{"compound": "tetragonal MnFePt2", "space_group": "I-4m2", "system": "-1.5% [001] uniaxial strain", "method": "DFT (PBE)", "total magnetic moment per atom [μB/atom]": 0.1}
{"compound": "hexagonal Mn2IrCoGe2", "space_group": "P-6m2", "method": "optB88-vdW", "total magnetic moment per atom [μB/atom]": 1.0}